DFT-LDA predicts that Co2 Fe3 Ni1 [C2/m, monoclinic] (remark: doubtful: it includes the strain energy of another functional's geometry) has an energy of mixing from NiFe and CoFe in the P4/mmm structure of 44.93 meV/atom.